Simulation summary

When Ag2GeS3 (No. 36) (gap: HSE06, wavelength: 589, thickness: 500) is calculated with r²SCAN with independent particles and HSE06's gap, the spread of the absorption onset energy E_onset between polarisations is 0.19 eV, the optical absorption coefficient α at 589 nm is 4.86 per μm, the theoretical maximum solar cell efficiency for a film 500 nm thick is 22.9 % and the ion-clamped dielectric constant within the independent-particle approximation (IPA) is 6.71.
We ran r²SCAN+rVV10 on the (31-1) surface of Sr2NbMoO6 (C2/m) and found that its surface energy is 1.6 J/m².
When the (100) surface of ScAgSn2 (P4/mmm) is calculated with DFT (r2SCAN), the surface energy is 0.7 J/m².
When Hf12TiN7F (P1) (no spin) is calculated with DFT (r2SCAN), the mass density is 12.77 g/cm3, the atomisation energy per atom is 6.89 eV atom⁻¹ and the density of states at the Fermi level is 0.498 per eV per atom.